Simulation summary

When orthorhombic LaMgSb3 (Pbcm) is calculated with r2SCAN+rVV10, the bandgap calculated with spin–orbit coupling (SOC) is 0.00 eV.
We ran r2SCAN+rVV10 on Ta3MoS8 (Cm) and found that its bandgap calculated with spin–orbit coupling (SOC) is 0.00 eV.
We ran DFT (r2SCAN) on V4Ir2CN (P-3m1) and found that its bandgap calculated with spin–orbit coupling (SOC) is 0.00 eV.
When Hf3O (P6322) is calculated with DFT (r2SCAN), the bandgap calculated with spin–orbit coupling (SOC) is 0.00 eV.
When La2Cu3InSn4 (P-4m2) is calculated with DFT (r2SCAN), the bandgap calculated with spin–orbit coupling (SOC) is 0.00 eV.
When Ca2Pd3AuSn4 (P-4m2) is calculated with DFT (r2SCAN), the bandgap calculated with spin–orbit coupling (SOC) is 0.00 eV.
We ran DFT (r2SCAN) on monoclinic TaPd6Cu3 (P2_1/m) and found that its bandgap calculated with spin–orbit coupling (SOC) is 0.00 eV.
We ran r2SCAN+rVV10 on orthorhombic Ba3Rh4Sb4 (Immm) and found that its bandgap calculated with spin–orbit coupling (SOC) is 0.00 eV.
We ran DFT (r2SCAN) on tetragonal ordered Y4Sn2.5Ge0.5 (I-4) and found that its bandgap calculated with spin–orbit coupling (SOC) is 0.00 eV.
We ran DFT (r2SCAN) on Ti2MnPt (Fm-3m) and found that its bandgap calculated with spin–orbit coupling (SOC) is 0.00 eV.
When Ta3GaN (Cmcm) is calculated with DFT (r2SCAN), the bandgap calculated with spin–orbit coupling (SOC) is 0.00 eV.
We ran hybrid DFT (HSE06) on rhombohedral Li4Dy3TmTe8 (R-3m) (remark: 4f levels left out) and found that its bandgap calculated with spin–orbit coupling (SOC) is 1.25 eV.